Calculated properties

With r2SCAN+rVV10, we obtain for CdTe(110) with a BaNiO3(11-20) overlayer a work of separation of 0.484 J/m², a shortest distance across of 1.99 Å and an interface dipole of 0.320 eV.

With r2SCAN+rVV10, we obtain for WC(10$\bar{1}$0) [P$\bar{6}$m2] grown on HfO$_2$(11$\bar{1}$) [P2$_1$/c] (remark: this method failed a lab check: work of separation) a work of separation of 1.25 J/m².

With r2SCAN+rVV10, we obtain for Mg(0001) [P6$_3$/mmc] grown on TaB$_2$(0001) [P6/mmm], coincidence cell 2 a work of separation of 3.29 J/m², a shortest distance across of 3.02 Å and a contact potential of -1.03 eV.

Calculations on PtGe$_2$(110) [Pnnm] grown on Na$_2$Te(110) [Fm$\bar{3}$m] with r2SCAN+rVV10 (remark: this method failed a lab check: work of separation) yield a work of separation of 0.555 J/m².

With r2SCAN+rVV10, we obtain for PbF$_2$(110) [Fm$\bar{3}$m] grown on PbSe(110) [Fm$\bar{3}$m] a work of separation of 0.600 J/m², a shortest distance across of 2.63 Å and an interface dipole of -0.511 eV.

Calculations on Ni$_2$B(101) [I4/mcm] grown on CaS(100) [Fm$\bar{3}$m] with r2SCAN+rVV10 (remark: this method failed a lab check: work of separation) yield a work of separation of 1.49 J/m².

Calculations on YAlO$_3$(001) [Pnma] grown on KLaO$_2$(10$\bar{1}$4) [R$\bar{3}$m] with r2SCAN+rVV10 yield a work of separation of 0.920 J/m², a shortest distance across of 2.19 Å and an interface dipole of 1.83 eV.

Calculations on FePt(001) [P4/mmm] grown on CaZrO$_3$(100) [Pnma] with r2SCAN+rVV10 (remark: this method failed a lab check: work of separation) yield a work of separation of 2.06 J/m².

Calculations on NaCl(100) [Fm$\bar{3}$m] grown on CsPbCl$_3$(100) [Pm$\bar{3}$m] with r2SCAN+rVV10 yield a work of separation of 0.359 J/m², a shortest distance across of 2.94 Å and an interface dipole of -0.130 eV.

With r2SCAN+rVV10, we obtain for the Sn(100)/Ta-terminated Ta$_2$AlC(0001) interface a work of separation of 3.28 J/m², a work of adhesion (at most twice the metal's surface energy) of 1.19 J/m², a contact angle of 0 degrees and a spacing of 2.35 Å.

Calculations on Fm-3m BaO(100) on R-3m KHoS2(10-11) with r2SCAN+rVV10 yield a work of separation of 0.369 J/m², a shortest distance across of 2.61 Å and an interface dipole of 0.446 eV.

Calculations on BaS(100) [Fm$\bar{3}$m] grown on Si$_2$CN$_4$(100) [Aea2] with r2SCAN+rVV10 yield a work of separation of 1.07 J/m², a shortest distance across of 2.21 Å and an interface dipole of -2.62 eV.

Calculations on Hf(0001) on KMgF3(110) (cubic perovskite structure) with r2SCAN+rVV10 (remark: this method failed a lab check: a work of adhesion's change between two substrates) yield a work of separation of 1.00 J/m², a work of adhesion (at most twice the metal's surface energy) of 0.998 J/m² and a contact angle of 123 degrees.

With r2SCAN+rVV10, we obtain for AgAlS$_2$(101) [I$\bar{4}$2d] grown on GaAs(110) [F$\bar{4}$3m] a work of separation of 0.565 J/m², a shortest distance across of 2.31 Å and an interface dipole of 0.402 eV.

With r2SCAN+rVV10, we obtain for SnTe(100) [Fm$\bar{3}$m] grown on PbTe(100) [Fm$\bar{3}$m] a work of separation of 0.639 J/m², a shortest distance across of 3.20 Å and an interface dipole of -0.000165 eV.

With r2SCAN+rVV10, we obtain for Fm-3m CaF2(111) on C2/c LuNbO4(22-1), fit 2 a work of separation of 1.25 J/m², a shortest distance across of 2.13 Å and an interface dipole of -1.11 eV.